Simulation summary

Q: What does HSE06@PBE give for an atomically thin sheet of ordered InSe0.5S0.5 (+1.5% in-plane biaxial strain) (remark: doubtful)?
A: The ionization potential is 6.59 eV.

Task: estimate the PBE result for MnPO4 (space group Cmcm) (-1% biaxial strain in the (001) plane).
Answer: longest distance from P to its first shell of neighbours 1.565 Å and strain normal to the (001) plane 0.772 %